Computed values

With r²SCAN, we obtain for CaNiCN (P4/nmm) a density of states within about 0.2 eV of the Fermi energy of 0.286 states/eV per atom.
Calculations on a selenium dopant on an aluminum site in beta-aluminium titanate (Cmcm, orthorhombic) (1-in-12 replacement) with DD-PBE0 yield a calculated largest energy gap near the Fermi level of 2.816 eV, a calculated energy of the lowest unoccupied state relative to the highest occupied state of 1.089 eV, a total spin magnetic moment of the cell of 1 μ_B and a maximum spin magnetic moment on a single atom of 0.678 μ_B.
With DD-RSH-CAM, we obtain for an aluminum dopant on a boron site in SrB2PtO6 (R-3, rhombohedral) (1-in-8 replacement) a calculated largest energy gap near the Fermi level of 5.288 eV and a calculated energy of the lowest unoccupied state relative to the highest occupied state of 5.288 eV.
Calculations on a chlorine dopant on a sulfur site (site 10 of 10) in Ta3S5 (P1, triclinic) (doped with 10% chlorine) with PBEsol+SOC (remark: doubtful) yield a total spin magnetic moment of the cell of 0.000 μ_B and a maximum spin magnetic moment on a single atom of 0.000 μ_B.
With r²SCAN, we obtain for BaZnAl3 (I4mm, tetragonal) an a of 4.434 angstrom and a lattice constant c of 11.55 angstrom.
Calculations on the (111) surface plane of cesium hexabromouranate(IV) (Fm-3m, cubic) (slab thickness = 19.1 Å) with MGGAC yield an E_vac − E_CBM of 4.31 eV.
Calculations on a neutral vacant magnesium site (12-fold site) in SrMg6Au4 (P-6m2, hexagonal) (33-atom supercell, referenced to the pure elements) with rev-vdW-DF2 (remark: doubtful: it includes the strain energy of another functional's geometry) yield an E_f of 1.32 eV.
Calculations on ordered SnS1.5Te0.5 (C2/m, monoclinic) with PET-OMat-S (machine-learned potential) (remark: doubtful: it includes the strain energy of another functional's geometry) yield a heat of formation of -0.28 eV per atom.